Calculated properties

| crystal | system | theory | remark | result |
|---|---|---|---|---|
| anatase TiO₂ | Ti-site Sn | DD-RSH-CAM | this charge state isn't settled | nearest-neighbour Sn–O distance, charge state +2 1.97 Å; displacement of Sn from the lattice site in charge state +2 0.13 Å |
| cubic La₂O₃ | La-site Sn, Wyckoff 8a site, 6-fold coordinated by O, mean neighbour distance 2.45 Å | HSE06 hybrid DFT | - | nearest-neighbour Sn–O distance, charge state +1 2.15 Å; displacement of Sn from the lattice site in charge state +1 0.00 Å; nearest-neighbour Sn–O distance, charge state -1 2.16 Å; displacement of Sn from the lattice site in charge state -1 0.36 Å; nearest-neighbour Sn–O distance, charge state -3 2.46 Å; displacement of Sn from the lattice site in charge state -3 0.85 Å |